Relaxed structures from a DFT study of interstitial O at the Si core of the basal 90° Shockley partial in SiC (P63mc)

They can include metastable forms and reference structures, such as a clean host or a free molecule. Learned potentials proposed many of the starting structures, and made any amorphous part.

The defect in the dipole's cell (C448OSi448, charge -2), relaxed in r2SCAN:
897
Lattice="19.5304 -20.1947 -1.4829 17.7455 20.1947 1.5496 0 0 12.3107" pbc="T T T"
C 7.016 -2.982 -0.084
Si 5.339 -2.254 -0.098
C 19.114 -17.967 -0.002
Si 20.905 -17.341 -0.014
C 15.692 -15.427 0.019
C 20.988 -15.446 0.003
Si 17.462 -14.803 0.015
Si 22.777 -14.819 0.003
C 17.502 -12.906 0.025
C 22.818 -12.913 0.023
Si 15.735 -12.282 0.03
Si 21.044 -12.277 0.024
Si 26.389 -12.304 0.043
C 10.427 -10.428 0.031
C 15.737 -10.399 0.039
C 21.057 -10.38 0.035
C 26.402 -10.389 0.046
Si 13.962 -9.789 0.04
Si 19.276 -9.752 0.039
Si 24.624 -9.73 0.04
C 8.649 -7.96 0.006
C 19.258 -7.855 0.05
C 24.625 -7.814 0.046
Si 10.422 -7.367 0.038
Si 21.032 -7.213 0.049
Si 26.41 -7.154 0.045
C 26.399 -5.232 0.046
Si 6.94 -4.857 -0.032
Si 22.757 -4.663 0.048
Si 28.203 -4.563 0.044
C 22.639 -2.77 0.04
C 33.773 -2.819 0.033
C 28.202 -2.595 0.035
Si 32.006 -2.153 0.041
C 32.296 -0.271 0.037
C 13.943 -7.907 0.051
C 29.987 -7.836 0.06
Si 15.698 -7.262 0.055
C 10.414 -5.515 0.059
C 15.645 -5.377 0.072
C 20.98 -5.322 0.055
C 31.839 -5.329 0.052
Si 12.14 -4.826 0.078
Si 17.394 -4.725 0.068
C 12.081 -2.939 0.121
C 17.269 -2.833 0.081
Si 10.319 -2.412 0.15
Si 15.474 -2.219 0.102
Si 20.796 -2.172 0.06
Si 26.23 -2.045 0.071
C 15.229 -0.334 0.127
C 20.519 -0.294 0.076
C 25.763 -0.224 0.096
Si 18.728 0.329 0.087
Si 13.409 0.277 0.182
C 9.89 -0.578 0.445
C 8.307 -0.561 1.1
Si 7.892 -2.395 1.441
C 2.941 -0.316 1.431
Si 4.763 0.295 1.376
C 4.94 2.187 1.439
Si 6.775 2.771 1.441
Si 18.247 -17.333 1.541
C 23.658 -15.465 1.537
Si 20.111 -14.808 1.546
Si 7.77 -7.358 1.539
C 7.784 -5.5 1.522
C 4.447 -2.876 1.454
Si 2.724 -2.212 1.464
C 29.643 -0.185 1.542
Si 36.7 0.334 1.543
C 6.818 4.68 1.494
Si 10.434 10.439 1.545
C 15.807 12.308 1.537
C 21.103 12.285 1.536
Si 17.59 12.933 1.533
Si 22.876 12.884 1.536
Si 12.254 12.971 1.539
C 17.657 14.824 1.518
C 22.914 14.762 1.515
Si 14.119 15.483 1.525
Si 19.444 15.453 1.51
C 19.57 17.35 1.483
Si 17.826 17.997 1.494
C 18.332 -15.439 1.55
Si 14.826 -14.788 1.56
C 14.857 -12.9 1.567
C 20.154 -12.907 1.56
C 25.489 -12.938 1.575
Si 13.087 -12.287 1.57
Si 18.383 -12.281 1.565
Si 23.714 -12.283 1.566
C 13.087 -10.415 1.577
C 18.392 -10.39 1.576
C 23.729 -10.378 1.576
Si 11.311 -9.821 1.573
Si 16.614 -9.766 1.58
Si 21.946 -9.742 1.577
Si 27.294 -9.733 1.586
C 11.303 -7.955 1.578
C 16.591 -7.875 1.592
C 21.934 -7.839 1.586
C 27.303 -7.806 1.587
Si 13.055 -7.307 1.592
Si 18.356 -7.238 1.592
Si 23.715 -7.19 1.586
Si 29.09 -7.159 1.59
C 13.02 -5.431 1.613
C 18.298 -5.351 1.603
C 23.673 -5.295 1.59
C 29.109 -5.231 1.587
Si 9.545 -4.924 1.599
Si 14.753 -4.756 1.615
Si 20.061 -4.703 1.598
Si 30.941 -4.654 1.583
Si 25.457 -4.622 1.593
C 14.645 -2.863 1.64
C 19.931 -2.813 1.601
C 31.023 -2.761 1.574
C 25.349 -2.735 1.6
Si 18.12 -2.197 1.617
Si 34.693 -2.186 1.565
Si 23.486 -2.128 1.595
Si 29.221 -2.025 1.572
C 17.882 -0.314 1.627
C 23.159 -0.261 1.592
C 34.913 -0.293 1.559
Si 21.379 0.346 1.605
Si 31.419 0.375 1.559
C 10.497 2.084 1.641
C 15.912 2.204 1.628
C 21.217 2.241 1.599
C 31.597 2.269 1.568
C 26.408 2.383 1.603
Si 12.289 2.77 1.635
Si 17.674 2.843 1.611
Si 22.966 2.881 1.598
Si 33.361 2.874 1.563
Si 28.155 2.986 1.581
C 12.226 4.673 1.594
C 17.595 4.732 1.591
C 22.901 4.769 1.587
C 28.17 4.853 1.577
Si 8.623 5.292 1.557
Si 14.009 5.334 1.59
Si 19.362 5.372 1.586
Si 24.657 5.419 1.588
Si 29.939 5.43 1.576
C 8.634 7.223 1.551
C 13.986 7.24 1.57
C 19.328 7.265 1.572
C 24.635 7.296 1.577
C 29.951 7.308 1.58
Si 12.201 7.866 1.564
Si 17.551 7.884 1.569
Si 22.865 7.894 1.573
Si 28.175 7.902 1.579
C 12.209 9.775 1.55
C 17.549 9.774 1.554
C 22.856 9.768 1.56
Si 15.777 10.409 1.55
Si 21.09 10.398 1.553
Si 26.397 10.368 1.568
C 9.559 -3.092 1.661
Si 12.863 -2.264 1.668
C 12.56 -0.38 1.748
Si 16.079 0.31 1.654
Si 26.601 0.501 1.701
Si 10.694 0.183 1.883
Si 7.491 0.207 2.75
C 5.624 -0.359 2.885
Si 6.94 -4.857 3.046
C 7.016 -2.982 2.994
Si 5.34 -2.254 2.98
Si 2.083 0.324 2.982
C 7.681 2.106 2.969
C 2.248 2.217 3.001
Si 4.057 2.831 2.987
Si 5.929 5.34 3.035
Si 22.077 15.421 3.046
C 16.919 17.361 3.04
C 19.112 -17.968 3.075
Si 20.904 -17.342 3.063
C 15.691 -15.428 3.096
C 20.987 -15.446 3.081
Si 17.46 -14.803 3.092
Si 22.777 -14.82 3.081
C 17.501 -12.907 3.103
C 22.817 -12.913 3.101
Si 15.734 -12.283 3.107
Si 21.043 -12.278 3.102
Si 26.389 -12.304 3.12
C 10.427 -10.43 3.11
C 15.737 -10.4 3.117
C 21.056 -10.383 3.114
C 26.402 -10.387 3.123
Si 13.962 -9.79 3.118
Si 19.275 -9.755 3.117
Si 24.623 -9.732 3.118
C 8.649 -7.96 3.084
C 13.943 -7.907 3.129
C 19.254 -7.858 3.129
C 24.622 -7.817 3.124
C 29.981 -7.824 3.129
Si 10.422 -7.367 3.116
Si 15.698 -7.263 3.134
Si 21.028 -7.219 3.127
Si 26.408 -7.157 3.127
C 10.414 -5.515 3.137
C 15.645 -5.378 3.15
C 20.972 -5.33 3.135
C 31.83 -5.321 3.121
C 26.393 -5.244 3.131
Si 17.394 -4.726 3.146
Si 22.745 -4.674 3.132
Si 28.192 -4.55 3.124
C 22.613 -2.785 3.134
C 33.76 -2.815 3.104
C 28.18 -2.585 3.119
Si 20.787 -2.175 3.141
Si 31.984 -2.147 3.109
Si 26.206 -2.035 3.146
C 20.525 -0.295 3.139
C 32.266 -0.266 3.096
Si 34.048 0.345 3.093
Si 23.988 0.372 3.147
Si 28.744 0.509 3.091
C 18.575 2.222 3.148
C 34.216 2.238 3.099
C 23.834 2.268 3.137
C 28.997 2.382 3.111
Si 9.536 2.694 3.134
Si 20.331 2.858 3.137
Si 25.557 2.948 3.143
Si 30.751 2.919 3.107
C 9.521 4.628 3.113
C 14.919 4.713 3.132
C 20.255 4.747 3.124
C 25.532 4.823 3.129
C 30.809 4.804 3.112
Si 11.312 5.3 3.124
Si 16.693 5.358 3.125
Si 22.018 5.385 3.123
Si 27.293 5.444 3.119
C 11.306 7.222 3.105
C 16.662 7.256 3.109
C 21.986 7.273 3.112
C 27.289 7.314 3.118
Si 9.528 7.871 3.091
Si 14.879 7.875 3.107
Si 20.214 7.887 3.107
Si 25.516 7.898 3.116
C 9.537 9.79 3.081
C 14.883 9.772 3.092
C 20.206 9.771 3.094
C 25.51 9.765 3.107
Si 13.107 10.417 3.088
Si 18.438 10.406 3.09
Si 23.739 10.382 3.097
C 13.138 12.323 3.078
C 18.463 12.301 3.074
C 23.742 12.257 3.08
Si 14.928 12.945 3.075
Si 20.239 12.919 3.071
C 14.994 14.837 3.064
C 20.298 14.808 3.052
Si 16.792 15.466 3.056
Si 12.14 -4.826 3.155
C 12.082 -2.939 3.198
C 17.27 -2.835 3.157
Si 10.319 -2.412 3.227
Si 15.474 -2.22 3.178
C 15.225 -0.335 3.2
C 25.72 -0.22 3.199
Si 18.733 0.327 3.156
C 13.225 2.17 3.184
Si 14.997 2.821 3.162
Si 13.407 0.277 3.257
C 9.891 -0.578 3.523
C 8.307 -0.561 4.178
C 4.447 -2.876 4.532
Si 7.892 -2.395 4.519
Si 2.724 -2.212 4.542
C 2.942 -0.316 4.509
Si 4.763 0.295 4.454
C 4.94 2.187 4.516
Si 6.775 2.771 4.519
Si 18.246 -17.334 4.617
C 23.658 -15.466 4.615
C 18.332 -15.439 4.628
Si 14.826 -14.788 4.638
Si 20.11 -14.808 4.624
C 14.857 -12.9 4.645
C 20.154 -12.907 4.639
Si 13.085 -12.291 4.649
Si 18.383 -12.281 4.643
Si 23.714 -12.284 4.644
Si 7.77 -7.358 4.617
C 7.784 -5.5 4.599
C 31.026 -2.765 4.649
Si 34.69 -2.186 4.637
Si 29.227 -2.024 4.649
C 34.904 -0.293 4.629
C 29.673 -0.193 4.617
Si 36.696 0.334 4.617
Si 31.42 0.374 4.633
C 31.593 2.269 4.643
Si 33.357 2.874 4.639
C 6.818 4.68 4.572
Si 8.622 5.292 4.635
C 8.634 7.222 4.629
C 13.985 7.241 4.648
C 19.328 7.266 4.647
Si 12.199 7.867 4.642
Si 17.551 7.884 4.645
Si 22.865 7.893 4.648
C 12.207 9.777 4.627
C 17.549 9.774 4.631
C 22.856 9.767 4.636
Si 10.431 10.445 4.619
Si 15.777 10.409 4.628
Si 21.09 10.397 4.63
Si 26.397 10.367 4.646
C 15.808 12.308 4.614
C 21.104 12.284 4.614
Si 17.591 12.933 4.611
Si 22.876 12.884 4.614
Si 12.251 12.977 4.612
C 17.658 14.824 4.595
C 22.915 14.762 4.593
Si 14.113 15.486 4.599
Si 19.445 15.453 4.587
C 19.571 17.349 4.561
Si 17.828 17.997 4.571
C 18.027 19.893 4.559
C 25.489 -12.938 4.652
C 13.087 -10.418 4.655
C 18.391 -10.391 4.655
C 23.729 -10.378 4.655
Si 11.312 -9.822 4.651
Si 16.614 -9.768 4.658
Si 21.946 -9.742 4.655
Si 27.294 -9.734 4.665
C 11.303 -7.956 4.656
C 16.591 -7.876 4.67
C 21.933 -7.84 4.665
C 27.303 -7.807 4.666
Si 13.055 -7.307 4.67
Si 18.356 -7.239 4.67
Si 23.714 -7.191 4.665
Si 29.089 -7.16 4.665
C 13.02 -5.431 4.69
C 18.297 -5.351 4.682
C 23.671 -5.297 4.671
C 29.109 -5.232 4.66
Si 9.545 -4.924 4.677
Si 14.753 -4.756 4.693
Si 20.059 -4.704 4.677
Si 30.941 -4.656 4.657
Si 25.455 -4.624 4.674
C 9.559 -3.092 4.739
C 14.646 -2.862 4.718
C 19.927 -2.815 4.682
C 25.343 -2.739 4.684
Si 12.863 -2.263 4.745
Si 18.116 -2.196 4.694
Si 23.48 -2.132 4.677
C 17.867 -0.314 4.691
C 23.13 -0.269 4.672
Si 16.072 0.31 4.724
Si 21.356 0.346 4.677
Si 26.648 0.499 4.725
C 10.498 2.084 4.719
C 15.909 2.204 4.701
C 21.211 2.241 4.676
C 26.412 2.378 4.681
Si 12.289 2.77 4.712
Si 17.671 2.844 4.682
Si 22.961 2.879 4.671
Si 28.153 2.988 4.655
C 12.226 4.673 4.671
C 17.593 4.733 4.665
C 22.9 4.768 4.663
C 28.171 4.853 4.657
Si 14.009 5.334 4.667
Si 19.36 5.373 4.658
Si 24.656 5.415 4.667
Si 29.939 5.429 4.654
C 24.635 7.293 4.657
C 29.951 7.307 4.657
Si 28.174 7.899 4.659
C 12.562 -0.38 4.825
Si 10.695 0.183 4.961
Si 7.491 0.207 5.827
C 5.624 -0.359 5.962
C 7.681 2.106 6.047
Si 20.904 -17.342 6.14
Si 6.94 -4.857 6.124
C 7.016 -2.983 6.072
Si 5.34 -2.254 6.058
Si 2.082 0.324 6.058
Si 28.776 0.51 6.127
C 2.247 2.217 6.078
Si 4.057 2.831 6.065
Si 5.929 5.34 6.113
C 13.137 12.324 6.15
Si 14.928 12.945 6.149
Si 20.239 12.919 6.149
C 14.993 14.837 6.137
C 20.298 14.807 6.13
Si 22.077 15.421 6.123
Si 16.791 15.466 6.131
C 16.917 17.362 6.113
C 19.113 -17.968 6.152
C 15.69 -15.431 6.174
C 20.987 -15.446 6.158
Si 17.46 -14.804 6.17
Si 22.777 -14.819 6.158
C 17.5 -12.908 6.181
C 22.817 -12.913 6.179
Si 15.733 -12.285 6.185
Si 21.044 -12.278 6.18
Si 26.389 -12.305 6.197
C 10.427 -10.431 6.187
C 15.737 -10.401 6.195
C 21.057 -10.381 6.193
C 26.402 -10.389 6.2
Si 13.962 -9.79 6.196
Si 19.276 -9.753 6.195
Si 24.624 -9.731 6.197
C 8.65 -7.96 6.161
C 13.943 -7.907 6.207
C 19.257 -7.856 6.207
C 24.624 -7.815 6.203
C 29.987 -7.837 6.198
Si 10.422 -7.367 6.194
Si 15.698 -7.262 6.211
Si 21.031 -7.214 6.206
Si 26.41 -7.155 6.208
C 10.414 -5.515 6.214
C 15.645 -5.377 6.228
C 20.977 -5.324 6.215
C 31.837 -5.328 6.191
C 26.398 -5.236 6.214
Si 12.14 -4.825 6.233
Si 17.394 -4.724 6.224
Si 22.753 -4.666 6.215
Si 28.2 -4.562 6.2
C 17.269 -2.832 6.237
C 22.627 -2.778 6.226
C 33.769 -2.818 6.177
C 28.195 -2.596 6.197
Si 20.785 -2.17 6.221
Si 31.999 -2.153 6.177
Si 26.215 -2.039 6.218
C 20.468 -0.296 6.192
C 32.276 -0.271 6.169
Si 18.702 0.329 6.221
Si 34.052 0.343 6.169
Si 23.947 0.368 6.213
C 18.561 2.224 6.22
C 34.214 2.237 6.175
C 23.821 2.271 6.218
C 29.007 2.382 6.186
Si 9.537 2.694 6.212
Si 14.998 2.82 6.239
Si 20.313 2.866 6.205
Si 25.552 2.933 6.215
Si 30.754 2.921 6.182
C 9.522 4.628 6.191
C 14.92 4.713 6.21
C 20.248 4.752 6.197
C 25.53 4.81 6.211
C 30.811 4.805 6.191
Si 11.313 5.299 6.202
Si 16.695 5.358 6.202
Si 22.009 5.396 6.191
Si 27.293 5.43 6.201
C 11.306 7.221 6.182
C 16.663 7.256 6.186
C 21.982 7.28 6.185
C 27.289 7.303 6.199
Si 9.528 7.871 6.167
Si 14.879 7.875 6.184
Si 20.211 7.889 6.183
Si 25.516 7.895 6.194
C 9.537 9.79 6.156
C 14.883 9.772 6.168
C 20.205 9.772 6.171
C 25.51 9.762 6.185
Si 13.107 10.417 6.163
Si 18.438 10.407 6.167
Si 23.739 10.38 6.174
C 18.463 12.301 6.152
C 23.742 12.255 6.158
C 12.082 -2.939 6.276
Si 10.32 -2.412 6.305
Si 15.474 -2.218 6.256
C 15.229 -0.333 6.28
C 25.73 -0.225 6.253
Si 13.409 0.278 6.336
C 13.226 2.171 6.262
C 9.892 -0.578 6.6
C 8.307 -0.561 7.256
Si 4.763 0.295 7.531
C 4.446 -2.876 7.609
Si 7.893 -2.395 7.597
Si 2.723 -2.212 7.619
C 2.941 -0.316 7.586
C 4.94 2.187 7.594
Si 6.775 2.771 7.596
C 6.818 4.68 7.65
C 19.57 17.35 7.638
Si 17.826 17.997 7.647
C 18.024 19.893 7.634
Si 18.249 -17.334 7.694
C 23.658 -15.465 7.693
C 18.333 -15.439 7.705
Si 14.823 -14.797 7.715
Si 20.111 -14.807 7.701
C 14.852 -12.907 7.722
C 20.154 -12.906 7.716
C 25.489 -12.938 7.73
Si 13.084 -12.291 7.724
Si 18.383 -12.28 7.72
Si 23.714 -12.283 7.722
C 13.087 -10.418 7.731
C 18.392 -10.39 7.732
C 23.73 -10.377 7.732
Si 11.312 -9.821 7.727
Si 16.615 -9.766 7.735
Si 21.949 -9.737 7.733
Si 27.295 -9.738 7.741
C 11.303 -7.955 7.733
C 16.592 -7.875 7.748
C 21.941 -7.831 7.742
C 27.308 -7.816 7.741
Si 7.77 -7.358 7.694
Si 13.055 -7.307 7.747
Si 18.357 -7.236 7.748
Si 23.724 -7.178 7.743
Si 29.099 -7.182 7.734
C 7.783 -5.5 7.677
C 29.132 -5.275 7.72
Si 30.956 -4.673 7.73
C 31.059 -2.781 7.717
Si 34.692 -2.187 7.714
Si 29.272 -2.081 7.717
C 22.992 -0.253 7.703
C 34.91 -0.294 7.705
C 29.661 -0.22 7.682
Si 36.699 0.333 7.694
Si 21.272 0.354 7.719
Si 31.43 0.368 7.695
C 21.181 2.251 7.743
C 31.591 2.262 7.72
Si 22.92 2.92 7.728
Si 28.152 2.939 7.736
Si 33.358 2.871 7.716
C 12.226 4.673 7.749
C 17.594 4.733 7.744
C 22.885 4.792 7.73
C 28.165 4.817 7.741
Si 8.623 5.292 7.712
Si 14.01 5.334 7.745
Si 19.361 5.373 7.737
Si 24.65 5.413 7.742
Si 29.933 5.416 7.731
C 8.634 7.223 7.706
C 13.987 7.24 7.725
C 19.329 7.266 7.725
C 24.634 7.291 7.734
C 29.947 7.297 7.736
Si 12.201 7.866 7.719
Si 17.551 7.884 7.723
Si 22.863 7.891 7.726
Si 28.173 7.898 7.736
C 12.209 9.775 7.703
C 17.549 9.774 7.709
C 22.855 9.765 7.714
Si 10.434 10.438 7.693
Si 15.777 10.409 7.705
Si 21.089 10.397 7.708
Si 26.398 10.367 7.723
C 15.807 12.308 7.691
C 21.103 12.284 7.691
Si 17.59 12.933 7.688
Si 22.876 12.883 7.692
Si 12.253 12.972 7.685
C 17.657 14.824 7.672
C 22.914 14.761 7.67
Si 14.117 15.484 7.673
Si 19.444 15.453 7.664
C 13.02 -5.43 7.768
C 18.299 -5.348 7.76
C 23.693 -5.274 7.752
Si 9.545 -4.924 7.755
Si 14.753 -4.755 7.771
Si 20.06 -4.699 7.756
Si 25.489 -4.589 7.768
C 9.559 -3.092 7.816
C 14.646 -2.861 7.796
C 19.926 -2.807 7.763
C 25.428 -2.67 7.812
Si 12.863 -2.263 7.823
Si 18.116 -2.193 7.774
Si 23.495 -2.095 7.771
C 17.875 -0.309 7.78
Si 16.075 0.311 7.809
C 10.498 2.084 7.797
C 15.909 2.205 7.782
C 26.398 2.335 7.769
Si 12.29 2.77 7.79
Si 17.671 2.844 7.763
C 12.563 -0.38 7.904
Si 26.372 0.478 7.888
Si 10.696 0.184 8.039
O 25.128 0.041 8.933
Si 7.491 0.207 8.905
C 5.623 -0.359 9.04
C 7.016 -2.982 9.149
Si 5.339 -2.254 9.135
Si 2.082 0.324 9.136
C 7.681 2.106 9.124
Si 4.057 2.831 9.142
C 19.113 -17.968 9.23
Si 20.905 -17.342 9.218
C 20.988 -15.446 9.236
Si 17.462 -14.803 9.247
Si 22.777 -14.819 9.236
C 8.65 -7.96 9.239
Si 6.939 -4.857 9.201
C 32.279 -0.27 9.244
Si 34.059 0.342 9.244
Si 23.66 0.521 9.238
C 2.247 2.217 9.156
Si 5.929 5.34 9.19
Si 9.529 7.87 9.245
C 9.54 9.789 9.234
C 14.883 9.772 9.246
C 20.205 9.772 9.249
Si 13.107 10.416 9.241
Si 18.437 10.407 9.245
C 13.136 12.322 9.228
C 18.462 12.301 9.229
C 23.742 12.255 9.235
Si 14.927 12.944 9.227
Si 20.238 12.919 9.227
C 14.993 14.837 9.215
C 20.298 14.808 9.207
Si 22.077 15.421 9.201
Si 16.791 15.466 9.209
C 16.919 17.361 9.192
C 15.693 -15.428 9.251
C 17.501 -12.907 9.257
C 22.818 -12.913 9.256
Si 15.733 -12.284 9.261
Si 21.044 -12.276 9.257
Si 26.389 -12.305 9.275
C 10.427 -10.43 9.263
C 15.737 -10.4 9.271
C 21.058 -10.379 9.269
C 26.403 -10.389 9.278
Si 13.962 -9.79 9.272
Si 19.277 -9.752 9.273
Si 24.625 -9.731 9.274
C 13.943 -7.907 9.284
C 19.259 -7.854 9.284
C 24.628 -7.814 9.28
C 29.985 -7.835 9.284
Si 10.422 -7.367 9.271
Si 15.698 -7.261 9.288
Si 21.033 -7.211 9.283
Si 26.416 -7.162 9.282
C 10.414 -5.515 9.292
C 15.645 -5.376 9.305
C 20.98 -5.32 9.291
C 26.427 -5.251 9.286
C 31.839 -5.331 9.275
Si 12.14 -4.825 9.311
Si 17.394 -4.723 9.302
Si 22.755 -4.658 9.287
Si 28.264 -4.638 9.278
C 17.269 -2.831 9.315
C 22.621 -2.769 9.293
C 28.353 -2.763 9.274
C 33.773 -2.819 9.259
Si 15.474 -2.218 9.335
Si 20.786 -2.163 9.299
Si 32.004 -2.157 9.262
Si 26.564 -2.042 9.311
C 20.501 -0.283 9.305
Si 18.716 0.331 9.319
Si 28.963 0.394 9.272
C 13.226 2.171 9.34
C 18.564 2.225 9.305
C 34.217 2.236 9.252
C 28.993 2.296 9.277
C 23.744 2.36 9.289
Si 9.537 2.694 9.289
Si 14.999 2.821 9.319
Si 20.315 2.866 9.293
Si 25.53 2.923 9.306
Si 30.751 2.898 9.266
C 9.522 4.628 9.269
C 14.921 4.712 9.289
C 20.25 4.751 9.281
C 25.523 4.804 9.286
C 30.801 4.785 9.269
Si 11.313 5.299 9.28
Si 16.695 5.358 9.282
Si 22.009 5.395 9.278
Si 27.287 5.43 9.272
C 11.307 7.221 9.26
C 16.664 7.256 9.265
C 21.983 7.279 9.267
C 27.286 7.303 9.272
Si 14.88 7.875 9.262
Si 20.211 7.889 9.263
Si 25.515 7.898 9.27
C 25.51 9.764 9.262
Si 23.739 10.38 9.252
C 12.082 -2.939 9.354
Si 10.32 -2.412 9.383
C 15.229 -0.333 9.36
C 27.283 -0.252 9.389
Si 13.41 0.278 9.415
C 9.891 -0.578 9.678
C 8.307 -0.561 10.333
Si 4.763 0.295 10.609
C 4.446 -2.876 10.687
Si 7.892 -2.394 10.674
Si 2.723 -2.212 10.697
C 2.941 -0.316 10.664
C 4.94 2.187 10.672
Si 6.775 2.771 10.674
C 6.818 4.68 10.727
C 22.914 14.762 10.748
Si 19.444 15.453 10.742
C 19.57 17.349 10.716
Si 17.826 17.997 10.726
C 18.025 19.893 10.712
Si 18.25 -17.332 10.774
C 23.658 -15.465 10.77
C 18.333 -15.438 10.783
Si 14.831 -14.784 10.793
Si 20.111 -14.807 10.779
C 14.858 -12.898 10.8
C 20.155 -12.906 10.793
C 25.489 -12.938 10.808
Si 13.087 -12.288 10.802
Si 18.383 -12.28 10.798
Si 23.714 -12.283 10.799
C 13.087 -10.416 10.809
C 18.392 -10.389 10.809
C 23.73 -10.377 10.809
Si 11.312 -9.821 10.805
Si 16.614 -9.767 10.812
Si 21.949 -9.737 10.81
Si 27.295 -9.737 10.821
C 11.303 -7.955 10.811
C 16.592 -7.875 10.825
C 21.941 -7.83 10.819
C 27.308 -7.815 10.823
Si 7.77 -7.358 10.772
Si 13.055 -7.307 10.824
Si 18.357 -7.236 10.825
Si 23.725 -7.178 10.818
Si 29.1 -7.181 10.832
C 7.783 -5.5 10.754
C 13.02 -5.43 10.845
C 18.299 -5.349 10.836
C 23.694 -5.273 10.82
C 29.134 -5.274 10.837
Si 9.545 -4.924 10.832
Si 14.752 -4.755 10.849
Si 20.061 -4.699 10.831
Si 30.96 -4.676 10.821
Si 25.489 -4.589 10.805
C 19.927 -2.808 10.838
C 31.07 -2.788 10.818
C 25.431 -2.661 10.786
Si 34.692 -2.186 10.797
Si 23.518 -2.102 10.802
Si 29.294 -2.081 10.813
C 34.907 -0.293 10.786
C 23.13 -0.237 10.828
C 29.754 -0.23 10.816
Si 36.698 0.334 10.773
Si 31.481 0.368 10.81
C 21.195 2.25 10.839
C 31.603 2.265 10.804
C 26.413 2.355 10.845
Si 17.673 2.844 10.845
Si 22.928 2.923 10.847
Si 33.366 2.875 10.795
Si 28.163 2.978 10.813
C 12.226 4.673 10.827
C 17.595 4.733 10.824
C 22.888 4.795 10.83
C 28.171 4.841 10.805
Si 8.623 5.292 10.79
Si 14.01 5.334 10.823
Si 19.362 5.374 10.82
Si 24.651 5.421 10.821
Si 29.939 5.426 10.808
C 8.635 7.223 10.784
C 13.987 7.24 10.803
C 19.329 7.266 10.805
C 24.634 7.296 10.809
C 29.949 7.303 10.812
Si 12.201 7.866 10.797
Si 17.552 7.884 10.802
Si 22.863 7.893 10.806
Si 28.174 7.9 10.81
C 12.209 9.775 10.782
C 17.549 9.774 10.787
C 22.855 9.767 10.793
Si 10.434 10.438 10.774
Si 15.776 10.409 10.783
Si 21.089 10.398 10.786
Si 26.397 10.368 10.8
C 15.806 12.309 10.769
C 21.103 12.284 10.769
Si 17.589 12.933 10.766
Si 22.875 12.884 10.769
Si 12.253 12.969 10.767
C 17.656 14.824 10.75
Si 14.119 15.482 10.754
C 9.559 -3.092 10.894
C 14.646 -2.862 10.874
Si 12.863 -2.263 10.901
Si 18.117 -2.194 10.853
C 17.878 -0.311 10.864
Si 16.077 0.311 10.889
Si 21.338 0.356 10.854
C 10.498 2.084 10.875
C 15.911 2.205 10.861
Si 12.29 2.77 10.868
C 12.562 -0.38 10.982
Si 10.695 0.184 11.116
Si 26.79 0.533 11.055
Si 7.49 0.207 11.983
C 5.623 -0.359 12.117
Si 2.082 0.324 12.214
C 7.681 2.106 12.202
C 2.247 2.217 12.234
Si 4.057 2.831 12.22
Si 34.065 0.344 12.335
Si 28.839 0.539 12.29
C 34.22 2.238 12.333
Si 30.771 2.933 12.346
C 9.521 4.629 12.346
C 30.816 4.812 12.345
Si 5.929 5.34 12.268
Si 27.294 5.441 12.35
C 11.307 7.221 12.338
C 16.663 7.256 12.343
C 21.983 7.281 12.349
C 27.29 7.311 12.348
Si 9.529 7.871 12.324
Si 14.879 7.875 12.34
Si 20.211 7.89 12.342
Si 25.516 7.899 12.347
C 9.54 9.789 12.314
C 14.883 9.772 12.325
C 20.204 9.773 12.327
C 25.51 9.765 12.34
Si 13.107 10.416 12.32
Si 18.437 10.407 12.323
Si 23.739 10.381 12.33
C 13.136 12.323 12.31
C 18.462 12.301 12.307
C 23.742 12.256 12.313
Si 14.927 12.944 12.307
Si 20.238 12.919 12.304
C 14.993 14.837 12.296
C 20.298 14.808 12.285
Si 22.077 15.421 12.278
Si 16.791 15.466 12.288
C 16.919 17.362 12.271
Si 24.002 0.389 12.366
C 13.226 2.171 12.418
C 18.57 2.223 12.386
C 23.831 2.281 12.361
C 29.023 2.403 12.351
Si 9.536 2.694 12.367
Si 14.999 2.82 12.397
Si 20.322 2.863 12.379
Si 25.555 2.953 12.38
C 14.92 4.712 12.367
C 20.252 4.751 12.362
C 25.532 4.824 12.357
Si 11.313 5.299 12.357
Si 16.695 5.358 12.36
Si 22.011 5.398 12.365
C 18.024 19.893 13.791
